First-principles data

crystal; symmetry; system; method; result
orthorhombic iron cobalt silicide (FeCo4Si3); No. 65; -; DFT (PBEsol); bulk modulus B0 243 GPa
magnesium tin arsenide (MgSn2As2); -; (11-20)-oriented film, about 8 Å thick (on the ordered crystal's own axes); DFT (PBEsol); "a 6.994 Å; cell parameter along the b axis 8.689 Å; mean nearest-neighbor separation 2.680 Å; thickness excluding van der Waals radii 6.315 Å"